{"compound": "Mn6SbO12", "space_group": "R-3", "method": "r²SCAN+U", "Mn root mean square displacement (1D RMSD) at 298 K [Å]": 0.071, "Sb root mean square displacement (1D RMSD) at 298 K [Å]": 0.060, "O root mean square displacement (1D RMSD) at 298 K [Å]": 0.085}
{"compound": "NaMnSb", "space_group": "P4/nmm", "system": "at 300 K", "method": "r²SCAN", "median mean free path of heat carriers [nm]": 27, "median heat-carrier speed [km/s]": 1.9, "median phonon lifetime (heat-carrying modes) [ps]": 13}